## Co$_{65}$W$_{35}$ in the amorphous state, melt-quenched, begun with parallel moments
DFT (PBEsol) results
remark: not fully relaxed; a learned potential made the glass
typical distance from each W atom to its closest W neighbor: 2.71 angstrom
typical interatomic distance from tungsten to the closest cobalt: 2.39 angstrom
typical distance from each Co atom to its closest Co neighbor: 2.32 angstrom

## transition-state structure for F diffusing into PtSi(011) (Si termination), axes b < a < c, the most weakly bound atom of an adsorbed layer of 10.1 F atoms/nm² (8 per cell), with the others left on the surface, between its most stable site on the surface and that up to 2.37 Å deep
rev-vdW-DF2 results
remark: the layer reconstructs the surface, and other reconstructions may be lower; the saddle leads to a state with a displaced host atom; the saddle leads to a state with another adatom moved
F z-coordinate relative to the top atoms of the clean slab (positive towards vacuum): -2.42 angstrom
d$_{min}$(F–Si): 1.71 angstrom
nearest-neighbor F–F distance between this atom and the rest of the layer: 4.84 angstrom
atoms-in-molecules (AIM) charge of fluorine: -0.88 e

## the reactant complex of the gas-phase ligand exchange Mo(C2H5)Cl3 + Zn(C2H5)2 → Mo(C2H5)2Cl2 + Zn(C2H5)Cl, triplet
ωB97M-V//ωB97X-D3(BJ) (ωB97X-V for some structures) results
remark: not checked against measurements
ΔH(298 K) relative to separated reactants: -33.8 kJ mol⁻¹

## 4H-SiC(0001), with one OH on each top Si atom, band of the O-H stretch of weakly hydrogen-bonded OH bonded to Si (one mode per cell) at the reacting site after the step O-H* + Hf(NMe2)4 → O-Hf(NMe2)3* + HNMe2, 1.0 nm² cell
r2SCAN+rVV10 results
remark: an idealized termination; the product may have lower forms; rough for a hydrogen-bonded group
ν$_{anh}$ (Morse estimate): 3508 cm-1

## CuI [F-43m, no. 216], in shear on (111) along [11-2], other stresses relaxed
r2SCAN meta-GGA results
shear force per unit deformed area at 1.4% shear strain: 0.17 GPa
shear force per unit deformed area at 3.5% shear strain: 0.39 GPa
shear force per unit deformed area at 7% shear strain: 0.73 GPa
shear force per unit deformed area at 10.5% shear strain: 1.03 GPa
shear force per unit deformed area at 14% shear strain: 1.29 GPa
shear force per unit deformed area at 17.5% shear strain: 1.50 GPa

## amorphous mixed oxide of indium, gallium and zinc in the atomic proportions 1:3:2, Ga atom (neighbours O at 1.83, 1.84, 1.88 and 1.89 Å; nearest metal Zn at 2.89 Å; 4.05 Å from the defect) at an O vacancy holding one H (charge 0; as H on metal; the missing O was bonded to 1 In and 2 Ga; nearest metals Ga at 1.7 Å, In at 2.2 Å, Ga at 2.8 Å, Ga at 2.8 Å and Ga at 3.3 Å)
r2SCAN meta-GGA results
remark: a learned potential made the glass; this form is never the stable one in HSE06
atomic s spin population ρ$_{s}$ in the PAW sphere: 0.004 electrons
on-site p spin magnetisation within the PAW radius: 0.004 electrons
d component of the site-projected spin magnetisation (PAW sphere): 0.001 electrons

## pristine ruthenium (0001) substrate, O atom (bonded to N, and to Ru of the surface) of intact adsorbed Co(CO)3(NO), coverage 0.99 per nm²
PBEsol ΔSCF on r2SCAN+rVV10 geometries results
remark: not checked against measurements; partly dissociated, with a bond stretched by over 18%
O 1s binding energy shift relative to O bonded to N in gas-phase Co(CO)$_{3}$(NO) (work function of the adsorbate-free surface added): -4.41 eV

## wurtzite GaN [P63mc], interstitial Cl, charge +1, no free-carrier scattering, 1e20 defects/cm³, averaged over directions
r2SCAN + T-matrix and Boltzmann transport results
remark: this method missed its lab check on dopants that give free carriers; the defect's scattering is probably a little low
lattice thermal conductivity at room temperature with defect scattering from force-constant changes only (defect mass neglected): 71.6 W m⁻¹ K⁻¹

## amorphous In-Zn oxide (In:Zn = 1:1), O atom (bonded to 4 Zn; 3.64 Å from the defect) at interstitial H (charge +1; as a hydroxyl; nearest metals Zn at 2.5 Å, Zn at 2.5 Å, In at 2.6 Å, Zn at 2.9 Å and Zn at 2.9 Å)
HSE06 on r2SCAN geometries results
remark: such values missed their lab check; a learned potential made the glass
oxygen-17 quadrupolar coupling C_Q: 2.37 MHz

## CH$_{3}$N(CH$_{2}$)CH$_{2}$ adsorbed on Al/Cu-terminated θ-CuAl$_{2}$ (101) slab
rev-vdW-DF2 results
adsorbate net charge from Bader charge analysis: -1.19 e
ΔΦ (after minus before adsorption) at one adsorbate per 1.41 nm²: -0.46 eV
highest harmonic vibrational frequency of the adsorbate: 3023 cm-1

## bare wurtzite ZnO(10-10) surface, surface Zn atom (bonded to 3 O, and to N of the adsorbate; 0.1 Å above the adsorbate-free surface's top heavy atom; one of 2 alike) beside the adsorbed product of the step SiH(NMe2)3 → SiH(NMe2)2* + NMe2*, coverage 0.75 per nm²
PBEsol ΔSCF on r2SCAN+rVV10 geometries results
remark: its lab check passed, but had no case like this; the product may have lower forms
Zn 2p3/2 chemical shift referenced to the substrate's own Zn 2p3/2 line: -0.14 eV

## InMe3 adsorbed on α-cristobalite SiO2(101) with 4.9 OCH3 per nm², coverage 0.61 per nm², intact
ωB97M-V//r2SCAN+rVV10 results
remark: not checked against measurements; at best metastable, as a reacted form is lower in r2SCAN+rVV10
adsorbate binding energy E$_{b}$ (more negative = stronger binding): -0.81 eV